First-principles data

MgSc₆Y (space group P-6m2); DFT (r2SCAN); Y 4d contribution to N(EF) in states per eV per Y atom 0.91; Sc 3d contribution to N(EF) in states per eV per Sc atom 0.86
RbH₂TeCl₈ (space group P-1); r2SCAN+rVV10; H 1s contribution to N(EF) in states per eV per H atom 0.002; Te 5s contribution to N(EF) in states per eV per Te atom 0.76; Te 5p contribution to N(EF) in states per eV per Te atom 0.015; Cl 3p contribution to N(EF) in states per eV per Cl atom 0.35
Sr2IrAu3Sn4 (space group P-4m2); DFT (r2SCAN); Sr 4d contribution to N(EF) in states per eV per Sr atom 0.42; Ir 5d contribution to N(EF) in states per eV per Ir atom 1.00; Au 5d contribution to N(EF) in states per eV per Au atom 0.11; Sn 5s contribution to N(EF) in states per eV per Sn atom 0.084; Sn 5p contribution to N(EF) in states per eV per Sn atom 0.46
ScRh2Ge (space group P4/mmm); DFT (r2SCAN); Sc 3d contribution to N(EF) in states per eV per Sc atom 0.23; Rh 4d contribution to N(EF) in states per eV per Rh atom 0.30; Ge 4s contribution to N(EF) in states per eV per Ge atom 0.10; Ge 4p contribution to N(EF) in states per eV per Ge atom 0.18
CuS2F (space group C2221); r2SCAN+rVV10; Cu 3d contribution to N(EF) in states per eV per Cu atom 0.14; S 3p contribution to N(EF) in states per eV per S atom 0.15; F 2p contribution to N(EF) in states per eV per F atom 0.018
Al₄ScY₅ (space group P4/mmm); DFT (r2SCAN); Y 4d contribution to N(EF) in states per eV per Y atom 0.43; Sc 3d contribution to N(EF) in states per eV per Sc atom 0.68; Al 3p contribution to N(EF) in states per eV per Al atom 0.13
LaMg2Zn (space group Cmcm); DFT (r2SCAN); La 5d contribution to N(EF) in states per eV per La atom 1.46; La 4f contribution to N(EF) in states per eV per La atom 0.11; Zn 3d contribution to N(EF) in states per eV per Zn atom 0.007
Mg14GaAl (space group P-6m2); DFT (r2SCAN); Ga 4s contribution to N(EF) in states per eV per Ga atom 0.067; Ga 4p contribution to N(EF) in states per eV per Ga atom 0.49; Al 3p contribution to N(EF) in states per eV per Al atom 0.48
Ti3Mn3SiAs2 (space group P-62m); DFT (r2SCAN); Ti 3d contribution to N(EF) in states per eV per Ti atom 0.71; Mn 3d contribution to N(EF) in states per eV per Mn atom 0.49; Si 3p contribution to N(EF) in states per eV per Si atom 0.15; As 4s contribution to N(EF) in states per eV per As atom 0.004; As 4p contribution to N(EF) in states per eV per As atom 0.048
Ga₄Co₅W (space group P4/mmm); DFT (r2SCAN); W 5d contribution to N(EF) in states per eV per W atom 0.53; Co 3d contribution to N(EF) in states per eV per Co atom 0.32; Ga 4s contribution to N(EF) in states per eV per Ga atom 0.009; Ga 4p contribution to N(EF) in states per eV per Ga atom 0.084
Au₄ScCa (space group P4/mmm); DFT (r2SCAN); Ca 3d contribution to N(EF) in states per eV per Ca atom 0.46; Sc 3d contribution to N(EF) in states per eV per Sc atom 0.88; Au 5d contribution to N(EF) in states per eV per Au atom 0.038
CaF2-type CoSi₂; DFT (r2SCAN); Co 3d contribution to N(EF) in states per eV per Co atom 0.42; Si 3p contribution to N(EF) in states per eV per Si atom 0.20
Bi₂RuZr₃Y₃ (space group P-62m); r2SCAN+rVV10; Y 4d contribution to N(EF) in states per eV per Y atom 0.77; Zr 4d contribution to N(EF) in states per eV per Zr atom 1.16; Ru 4d contribution to N(EF) in states per eV per Ru atom 0.58; Bi 6s contribution to N(EF) in states per eV per Bi atom 0.006; Bi 6p contribution to N(EF) in states per eV per Bi atom 0.090
PdY₃N (space group Cmcm); DFT (r2SCAN); Y 4d contribution to N(EF) in states per eV per Y atom 0.73; Pd 4d contribution to N(EF) in states per eV per Pd atom 0.14; N 2p contribution to N(EF) in states per eV per N atom 0.080
PdMgAs (space group P4/nmm); DFT (r2SCAN); Pd 4d contribution to N(EF) in states per eV per Pd atom 0.48; As 4s contribution to N(EF) in states per eV per As atom 0.032; As 4p contribution to N(EF) in states per eV per As atom 0.73
GaNi₉Ta₂ (space group P4/mmm); DFT (r2SCAN); Ta 5d contribution to N(EF) in states per eV per Ta atom 0.94; Ni 3d contribution to N(EF) in states per eV per Ni atom 0.38; Ga 4s contribution to N(EF) in states per eV per Ga atom 0.011; Ga 4p contribution to N(EF) in states per eV per Ga atom 0.49
MnPd4Au2 (space group P1); DFT (r2SCAN); Mn 3d contribution to N(EF) in states per eV per Mn atom 0.11; Pd 4d contribution to N(EF) in states per eV per Pd atom 0.43; Au 5d contribution to N(EF) in states per eV per Au atom 0.11
AmMnO₃ (space group Pnma); r2SCAN+U; Mn 3d contribution to N(EF) in states per eV per Mn atom 0.069; Am 6d contribution to N(EF) in states per eV per Am atom 0.004; Am 5f contribution to N(EF) in states per eV per Am atom 0.18; O 2p contribution to N(EF) in states per eV per O atom 0.022
IrRuO₄ (space group Cmmm); DFT (r2SCAN); Ru 4d contribution to N(EF) in states per eV per Ru atom 0.50; Ir 5d contribution to N(EF) in states per eV per Ir atom 0.70; O 2p contribution to N(EF) in states per eV per O atom 0.21
VTi (space group Pm); DFT (r2SCAN); Ti 3d contribution to N(EF) in states per eV per Ti atom 0.94; V 3d contribution to N(EF) in states per eV per V atom 0.59
ZnAgLi₂F₈ (space group Cmmm); DFT (r2SCAN); Ag 4d contribution to N(EF) in states per eV per Ag atom 0.58; Zn 3d contribution to N(EF) in states per eV per Zn atom 0.60; F 2p contribution to N(EF) in states per eV per F atom 0.26
CaFe2SiC (space group Cmcm); DFT (r2SCAN); Ca 3d contribution to N(EF) in states per eV per Ca atom 0.20; Fe 3d contribution to N(EF) in states per eV per Fe atom 0.70; Si 3p contribution to N(EF) in states per eV per Si atom 0.22; C 2p contribution to N(EF) in states per eV per C atom 0.20
Hf3Pd12Au (space group P4/mmm); DFT (r2SCAN); Hf 5d contribution to N(EF) in states per eV per Hf atom 0.20; Pd 4d contribution to N(EF) in states per eV per Pd atom 0.17; Au 5d contribution to N(EF) in states per eV per Au atom 0.22
Cr₂InTe₄ (space group Fd-3m); r2SCAN+rVV10; In 5s contribution to N(EF) in states per eV per In atom 0.099; In 5p contribution to N(EF) in states per eV per In atom 0.18; Cr 3d contribution to N(EF) in states per eV per Cr atom 0.48; Te 5s contribution to N(EF) in states per eV per Te atom 0.033; Te 5p contribution to N(EF) in states per eV per Te atom 0.18